With rev-vdW-DF2 on r2SCAN+rVV10 geometries, we obtain for one Ar atom in glassy Si$_{4}$O$_{5}$N$_{2}$ (remark: not checked against measurements; a learned potential made the glass) a solution energy at the most stable site (relative to the free gas, negative if bound, median of 5 cells) of -0.02 eV.

With r2SCAN+rVV10, we obtain for hydroxylated rutile SnO2(110), with 4.7 terminal OH and 4.7 bridging OH per nm², after adsorbing 6.2 HCl per nm² (1.29 nm² supercell) (remark: from a provisional projection; sensitive to the slab's thickness) a bond-averaged H-O ICOHP for added H atoms with O coordination number 1 of -8.13 eV and an ICOBI-derived mean bond order of H–O bonds formed by added H having 1 O in the first coordination shell of 0.66.

Calculations on an In atom (bonded to 6 O at 2.07 to 2.31 Å) in amorphous phase of In-Ga-Zn-O with 5:1:3 cation stoichiometry (pristine, quenched model 1) with HSE06 on r2SCAN geometries (remark: such values missed their lab check, which had only other elements; a learned potential made the glass) yield a ¹¹⁵In quadrupolar coupling constant C_Q of 227 MHz.

With BEEF-vdW on rev-vdW-DF2 geometries, we obtain for an ordered monolayer of the sulfonic acid C4H10O3S (R-SO3H → RSO3* + H*, R = butyl, H* on a surface anion) on (001) face of bare monoclinic WO$_{3}$ (molecules packed at 3.69 per nm², 2 to a cell) (remark: not checked against measurements; protons moved, so the layer isn't quite the equation's product) a grafting energy per molecule from the vapour onto the ungrafted surface (favourable when negative) of -1.02 eV.

With r2SCAN on r2SCAN+rVV10 geometries, we obtain for an O atom (bonded to S; one of 2 alike) of gaseous sulfur dioxide (SO2) (isolated-molecule calculation) a Bader effective charge of oxygen in the ground state of -1.18 e and an atoms-in-molecules (AIM) charge on O with the core vacancy present and its charge counted of -0.65 e.

With ωB97X-D3(BJ), we obtain for gaseous TiClBr3⁺ (doublet, cation of: tribromochlorotitanium) a Ti–Cl distance of 2.105 angstrom, a shortest Ti–Br bond length (central atom to ligand) of 2.244 angstrom, a longest Ti(center)–Br(ligand) distance of 2.375 angstrom, a narrowest Br–Ti–Br angle of 76 °, a widest Br–Ti–Br angle of 115 ° and a smallest ∠(Br–Ti–Cl) of 115 °.

With optB88-vdW//r2SCAN+rVV10, we obtain for the reaction [C5H7O2]* + Mo(PhEt)2 → [C5H7O2]Mo(PhEt)* + PhEt (Mo(PhEt)2 = bis(ethylbenzene)molybdenum) at a full inhibitor layer of acetylacetone (enol) (bound by Hacac → C5H7O2* + ½ H2; 2.7 per nm²) on bare W(110) (1.48 nm² cell) (remark: not checked against measurements; from a constrained structure, not a true saddle; the constraint may raise the top) a ΔE$_{TS}$ (vs. separated reactants) of 2.58 eV and an activation energy from the adsorbed state of 3.52 eV.

With HSE06+rVV10 on r2SCAN+rVV10 geometries, we obtain for lone niobium atom on a free-standing one-layer 1T-PtS$_{2}$ membrane with one missing S atom in the top face (remark: not checked against measurements; assumes that the spin changes freely; a lower state that displaces an atom of the sheet isn't counted) an E$_{b}$ for penetration through the sheet, from the most stable site of 1.78 eV.

Calculations on Mn substituting for Al at the Σ3 (111)[1-10] symmetric tilt grain boundary in CsCl-type RuAl (3.24 solute atoms per nm²) with DFT (LDA) (remark: the solute's site lies off the boundary plane) yield a magnetic moment of the Mn impurity of 2.56 μB.

With r2SCAN+rVV10//rev-vdW-DF2, we obtain for the reaction Mo((CH3)3CN)2(N(CH3)2)2* → Mo((CH3)3CN)2(N(CH3)2)* + N(CH3)2* on Si-terminated tetragonal MoSi2(112) precovered with 15.7 Si per nm² (supercell area of 1.65 nm²) (remark: the same calculation in rev-vdW-DF2 missed its lab check on clean surfaces' barriers; the surface itself rearranges; the layer rearranges into a lower form than its reference; the search may have missed a lower arrangement of the layer; the layer is metastable) a forward activation barrier from the adsorbed reactant of 0.48 eV and an E$_{a}$,app (from the gas-phase reactant) of -2.86 eV.

With HSE06 on r2SCAN+rVV10 geometries, we obtain for Al$_{0.75}$Sc$_{0.25}$N in the NaCl (B1) structure containing 16.7% gadolinium on the metal sites (fully relaxed, single Al$_{28}$Sc$_{12}$Gd$_{8}$N$_{48}$ SQS) (remark: this method missed its lab check; 4f levels left out) a calculated E$_{g}$ (counting any defect levels) of 1.91 eV.

With r2SCAN ΔSCF, we obtain for an O atom (neighbours Zn at 1.99 Å (which has 4 O), Zn at 2.03 Å (4 O), Ga at 2.09 Å (5 O), In at 2.19 Å (6 O); 3.19 Å from the defect) at an O vacancy holding two H (charge 0; as two H on metals; the missing O was bonded to 1 In, 1 Ga and 2 Zn; nearest metals Ga at 1.9 Å, Zn at 2.1 Å, Zn at 3.1 Å, In at 3.3 Å and In at 3.4 Å) in amorphous InGaZnO4 (cooled at 270 K/ps) (remark: not checked against measurements; a learned potential made the glass; includes a lasting rearrangement of the glass) an O 1s chemical shift in binding energy, referenced to the average of all O sites in the defect-free film of 0.24 eV.

With HSE06 on r2SCAN geometries (VASP), we obtain for titanium replacing gallium at the intrinsic stacking fault on the (111) plane in cubic gallium phosphide (GaP) [F-43m] (charge state +1, relative to its bulk site on the lower-energy side of the polar fault) (remark: not checked against measurements; uncertain by about 0.005 eV from the potential step across the fault) a segregation energy in a hexagonally stacked layer 0.4 Å from the fault centre towards the cation face of -0.071 eV and an E$_{site}$ (hexagonal stacking, 2.8 Å from the fault midplane toward the anion face) of -0.051 eV.

With HISS, we obtain for interstitial B in monoclinic HfO2 [P21/c] (net spin 0 μB at charge +3 and 1 μB at charge +2, in a metastable form at charge +3) (remark: one charge is never the lowest (negative U); the host also self-traps holes; such values missed their lab check) a vertical emission energy for radiative hole capture at charge state +2 of 2.50 eV.

With PBE0-D3(BJ)//ωB97X-D3(BJ), we obtain for gaseous GaMe(hfac) (name: (hexafluoroacetylacetonato)(methyl)gallium) (remark: not checked against measurements; a ground state's spin is unsure) an adiabatic electron affinity (EA_a) of 1.63 eV and a vertical detachment energy of the anion of 2.55 eV.

With r2SCAN+rVV10, we obtain for Mg single atom on pristine 1T-phase TiS$_{2}$ monolayer, free-standing (adsorption geometry, 48-atom sheet under periodic boundary conditions) a work function of the atom-bearing side of 4.81 eV.

With DFT-r2SCAN, we obtain for the Si adatom on Si-terminated MnP-type NiSi(101) (top atoms shifted to the lowest form found in the cut's own cell) (remark: not checked against measurements; this form of the face wouldn't be stable in equilibrium) an attempt frequency ν$_{0}$ (Vineyard) along [010] of 1.4 THz and a magnitude of the imaginary frequency at the saddle point, along [010] of 1.4 THz.

With DFT-HSE06, we obtain for a Zn vacancy defect ($\mathrm{Vac_{Zn}}$) in wurtzite ZnO [P6$_{3}$mc] (global-minimum configuration found for each charge state) (remark: not checked against measurements) a defect relaxation volume in charge state -2 at E$_{F}$ = E$_{VBM}$ of 2.2 Å³, a charge-state -2 relaxation volume, Fermi level pinned to the conduction band edge of -3.0 Å³, a slope of defect formation energy vs. (001) biaxial tensile strain, charge state -2, Fermi level at VBM of -24 meV/% and a formation energy change per unit tensile strain under [100] uniaxial stress, q = -2, E$_{F}$ at the valence band maximum of -7 meV/%.

With DFT-PBEsol, we obtain for wurtzite AlN co-doped with Zn (8.33% of cation sites) and Zr (8.33% of cation sites) ((0001) film, equibiaxial strain +2%, one SQS realization, cell contents Al$_{40}$Zn$_{4}$Zr$_{4}$N$_{48}$) (remark: not checked against measurements) a v$_{L}$ along c at constant D of 8.88 km s⁻¹.

Calculations on stepped Rh(211) with one Rh atom at a depth of 0.7 Å replaced by S (S moves off-site on relaxation) with RPBE on rescaled rev-vdW-DF2 geometries (remark: the same calculation in rev-vdW-DF2 missed its lab check on pure metals; metastable, as a structure with a displaced host atom lies over 1 eV lower; reference state: run without spin, though it may be magnetic) yield an E$_{segr}$ from a like site at 4.5 Å depth to this site (negative if exothermic) of -2.07 eV.

Calculations on the ligand transfer F* + SiCl4 → Cl* + SiFCl3, which hands Cl to a top La atom (originally bonded to 9 F; already with 1 Cl in place of as many F) on LaF$_{3}$(0001) slab (1.33 nm² supercell) with r2SCAN+rVV10 yield a ZPVE correction to the adsorption energy before reaction of 0.02 eV.

With ωB97M-V/SMD//B3LYP-D4 with 12 explicit outer waters, we obtain for [Ce(C$_{2}$O$_{4}$)$_{2}$(H$_{2}$O)$_{4}$]⁻ dissolved in water (dodecahedral, doublet, ligand bound by 4 carboxyl O; ligand, in any protonation state: oxalate) a total charge on the outer waters from IAO population analysis of -0.17 e.

Calculations on the reaction CoCp2* + H* → Co(Cp)* + CpH* on Co/Si-terminated CoSi(100) with optB88-vdW//rev-vdW-DF2 (remark: this method puts whole depositions too far uphill) yield a reaction energy with each species adsorbed separately of -1.97 eV.

With DFT (LDA), we obtain for TiO$_{2}$:W (rutile, 2 W_Ti and 1 V_Ti in 8 formula units) (lowest arrangement found, stress-free, space group C2/m, the ideal rutile cell's axes a ≤ b, single domain at 0 K and fixed strain) (remark: the same calculation in r2SCAN+rVV10 missed its lab check; undoped rutile TiO2 comes out much too soft) a min. principal dielectric constant (static) of 43.0, a middle eigenvalue of the static dielectric tensor of 85.4 and a largest principal static dielectric constant of 102.